DFT-r2SCAN predicts that hydrogen interstitial in melt-quenched amorphous InGaZnO$_4$ (270 K/ps) (q = -1, H–Zn = 1.55 Å, nearest O at 2.62 Å from H) (remark: a learned potential made the glass; this method's wavenumbers just missed their lab check) has a maximum harmonic vibrational wavenumber of H of 1752 cm⁻¹ and a Q$_B$(H) of -0.40 e. DFT-r2SCAN predicts that H_O in a-GaZnO (Ga:Zn = 1:2) (H bound to a pair of Zn atoms at distances of 1.66 and 1.71 Å, q = +1, no O closer to H than the one at 2.68 Å) (remark: a learned potential made the glass; this method's wavenumbers just missed their lab check) has a maximum harmonic vibrational wavenumber of H of 1517 cm⁻¹ and a Q$_B$(H) of -0.44 e. DFT-r2SCAN predicts that interstitial H in amorphous In-Ga-Zn oxide (In:Ga:Zn = 5:1:3) (charge -1, with H bonded to In at 1.78 Å, Zn at 1.86 Å, and 2.48 Å from the nearest O) (remark: a learned potential made the glass; this method's wavenumbers just missed their lab check) has a maximum harmonic vibrational wavenumber of H of 1600 cm⁻¹ and a Q$_B$(H) of -0.39 e. DFT-r2SCAN predicts that a-In$_2$O$_3$:H_i (H bound to a pair of In atoms at distances of 1.90 and 2.03 Å, q = -1, no O closer to H than the one at 2.45 Å) (remark: a learned potential made the glass; this method's wavenumbers just missed their lab check) has a maximum harmonic vibrational wavenumber of H of 1399 cm⁻¹ and a Q$_B$(H) of -0.48 e. DFT-r2SCAN gives interstitial H in amorphous In-Ga-Zn oxide (In:Ga:Zn = 3:1:2) (charge -1, with H bonded to Zn at 1.77 Å, In at 1.88 Å, and 2.40 Å from the nearest O) (remark: a learned potential made the glass; this method's wavenumbers just missed their lab check) a maximum harmonic vibrational wavenumber of H of 1438 cm⁻¹ and a Q$_B$(H) of -0.45 e. DFT-r2SCAN gives interstitial H in amorphous In-Ga-Zn oxide (In:Ga:Zn = 2:3:1) (charge -1, with H bonded to Ga at 1.59 Å, In at 2.16 Å, and 2.45 Å from the nearest O) (remark: a learned potential made the glass; this method's wavenumbers just missed their lab check) a maximum harmonic vibrational wavenumber of H of 1819 cm⁻¹ and a Q$_B$(H) of -0.44 e. DFT-r2SCAN predicts that hydrogen-occupied oxygen vacancy (one H) in a-In-Ga-Zn-O, metal atomic ratio In:Ga:Zn = 3:1:1 (charge state -1, H bonded to Zn (1.68 Å) and In (1.83 Å), closest O 2.66 Å away from H) (remark: a learned potential made the glass; this method's wavenumbers just missed their lab check) has a maximum harmonic vibrational wavenumber of H of 1739 cm⁻¹ and a Q$_B$(H) of -0.47 e. DFT-r2SCAN predicts that an O vacancy holding one H in amorphous In-Ga-Zn oxide (In:Ga:Zn = 1:2:1) (charge +1, with H bonded to Ga at 1.59 Å, and 2.64 Å from the nearest O) (remark: a learned potential made the glass; this method's wavenumbers just missed their lab check) has a maximum harmonic vibrational wavenumber of H of 1803 cm⁻¹ and a Q$_B$(H) of -0.43 e. DFT-r2SCAN predicts that H_O in a-GaZnO (Ga:Zn = 2:1) (q = +1, H–Ga = 1.58 Å, nearest O at 2.62 Å from H) (remark: a learned potential made the glass; this method's wavenumbers just missed their lab check) has a maximum harmonic vibrational wavenumber of H of 1784 cm⁻¹ and a Q$_B$(H) of -0.42 e. DFT-r2SCAN gives hydrogen-occupied oxygen vacancy (one H) in a-In-Ga-Zn-O, metal atomic ratio In:Ga:Zn = 2:1:1 (H bound to a pair of Zn atoms at distances of 1.65 and 1.81 Å, q = +1, no O closer to H than the one at 2.72 Å) (remark: a learned potential made the glass; this method's wavenumbers just missed their lab check) a maximum harmonic vibrational wavenumber of H of 1440 cm⁻¹ and a Q$_B$(H) of -0.45 e. DFT-r2SCAN predicts that interstitial H in amorphous In-Zn oxide (In:Zn = 1:3) (charge -1, with H bonded to Zn at 1.72 Å, Zn at 1.83 Å, and 2.46 Å from the nearest O) (remark: a learned potential made the glass; this method's wavenumbers just missed their lab check) has a maximum harmonic vibrational wavenumber of H of 1265 cm⁻¹ and a Q$_B$(H) of -0.44 e. DFT-r2SCAN predicts that interstitial H in amorphous In-Ga-Zn oxide (In:Ga:Zn = 1:3:6) (charge -1, with H bonded to In at 1.82 Å, Zn at 1.90 Å, and 2.47 Å from the nearest O) (remark: a learned potential made the glass; this method's wavenumbers just missed their lab check) has a maximum harmonic vibrational wavenumber of H of 1569 cm⁻¹ and a Q$_B$(H) of -0.45 e. DFT-r2SCAN gives H_O in a-InZnO (In:Zn = 1:5) (H bound to a pair of Zn atoms at distances of 1.61 and 1.73 Å, q = +1, no O closer to H than the one at 2.54 Å) (remark: a learned potential made the glass; this method's wavenumbers just missed their lab check) a maximum harmonic vibrational wavenumber of H of 1676 cm⁻¹ and a Q$_B$(H) of -0.41 e. DFT-r2SCAN predicts that H_O in a-InZnO (In:Zn = 1:2) (H bound to a pair of Zn atoms at distances of 1.67 and 1.83 Å, q = +1, no O closer to H than the one at 2.87 Å) (remark: a learned potential made the glass; this method's wavenumbers just missed their lab check) has a maximum harmonic vibrational wavenumber of H of 1372 cm⁻¹ and a Q$_B$(H) of -0.44 e. DFT-r2SCAN predicts that an O vacancy holding one H in amorphous In-Zn oxide (In:Zn = 2:1) (charge -1, with H bonded to In at 1.83 Å, In at 1.91 Å, and 2.88 Å from the nearest O) (remark: a learned potential made the glass; this method's wavenumbers just missed their lab check) has a maximum harmonic vibrational wavenumber of H of 1668 cm⁻¹ and a Q$_B$(H) of -0.45 e. DFT-r2SCAN gives hydrogen-occupied oxygen vacancy (one H) in a-In-Ga-Zn-O, metal atomic ratio In:Ga:Zn = 1:4:1 (H bound to a pair of Ga atoms at distances of 1.67 and 1.90 Å, q = -1, no O closer to H than the one at 2.42 Å) (remark: a learned potential made the glass; this method's wavenumbers just missed their lab check) a maximum harmonic vibrational wavenumber of H of 1549 cm⁻¹ and a Q$_B$(H) of -0.48 e.